Computed values

Task: estimate the r2SCAN result for diffusion of interstitial Ta in A-type lanthanum(III) oxide (path: the lowest for long-range travel within one plane, charge +2) (remark: a rival form or path lies close; the supercell may bias an open shell's anisotropy; a doubtful electronic state; it may have changed its form; not checked against measurements).
Answer: migration energy at -2% biaxial strain in the (001) plane 2.306 eV